First-principles data

Task: estimate the HSE06 result for Sc2C3N6 in R-3c, #167.
Answer: theoretical min. direct gap 4.746 eV

Task: estimate the TASK result for NaCdIrH6 in F-43m, #216.
Answer: theoretical min. direct gap 4.857 eV

Q: What does r²SCAN+rVV10 give for HgZn3S3Te in P3m1?
A: The theoretical min. direct gap is 0.191 eV.

Task: estimate the M05-2X result for NaAgF6 in R-3, #148 (-1% strain applied along the [1-100] axis).
Answer: theoretical min. direct gap 7.278 eV